Computed values

fcc platinum, +1.5% biaxial strain in the (111) plane
functional: MEAM (force field)
energy relative to the unstrained cell: 6.722 meV/atom
mean in-plane stress, positive in tension: 4.615 GPa

Zn2SnSiAs4 [I-4, No. 82]
functional: DFT (r2SCAN)
lowest optical phonon at the zone centre (negative if imaginary): 72.86 cm⁻¹
mean lattice thermal conductivity at 300 K: 15.05 W/(m K)
lattice thermal conductivity across the c axis at 300 K: 15.04 W/(m K)
lattice thermal conductivity along the c axis at 300 K: 15.07 W/(m K)
mean lattice thermal conductivity at 300 K with a single isotope of each element: 15.54 W/(m K)

AlScN2 [C2/m]
functional: HISS
volume: 9.8 Å³/atom

Mg6GeO8 [Fm-3m, No. 225]
functional: DFT-PBEsol
mean electron effective mass: 0.36 m_e

rock-salt yttrium mononitride, +0.5% biaxial strain in the (001) plane
functional: HISS
remark: without LO-TO splitting
highest zone-center phonon frequency: 255 cm-1

InGaAl2N3Sb [Pm, No. 6], on the lattice of InGaAl2N3As
functional: PET-MAD-S 1.6 (machine-learned potential)
remark: without LO-TO splitting
highest zone-center phonon frequency: 643 cm-1

TiIr [Cmmm], +1.5% biaxial strain in the (001) plane, other dimensions held
functional: DFT (r2SCAN)
mean distance to the nearest neighbour: 2.677 Å
shortest distance from Ir to its first shell of neighbours: 2.677 Å
longest distance from Ir to its first shell of neighbours: 3.106 Å

In2AlGaSe4 [C2, No. 5]
functional: PET-MAD-S 1.6 (machine-learned potential)
formation energy: -0.66 eV/atom